When Mn₆ZnSn intermetallic (Pm) (at a pressure of 8 GPa) is calculated with DFT (r2SCAN), the net spin moment is 0.0 μ_B/atom.

When lanthanum ruthenium scandium selenide (La₂RuScSe₆) (Fm3̄m) (at a pressure of 1 GPa) is calculated with HSEsol (remark: doubtful), the net spin moment is 0.1 μ_B/atom.

When FeNi₉Zn₂ intermetallic (P4/mmm) is calculated with DFT (r2SCAN), the net spin moment is 0.7 μ_B/atom.

When osmium thallium bromide (OsTlBr₆) (R3̄m) (+0.75% [112̄0] uniaxial strain) is calculated with DFT (r2SCAN), the net spin moment is 0.0 μ_B/atom.

We ran rSCAN on NaBaVF6 (P312) (+1% biaxial strain in the (0001) plane, other dimensions held) and found that its net spin moment is 0.2 μ_B/atom.

We ran DFT (PBEsol) on Mn3Co4Ga (I4/mmm) and found that its net spin moment is 1.5 μ_B/atom.

We ran MS-B86bl on MnCoC2 (Pm) and found that its net spin moment is 0.8 μ_B/atom.

When CeAgCd₂ intermetallic (Fm3̄m) is calculated with DFT (PBEsol), the net spin moment is 0.2 μ_B/atom.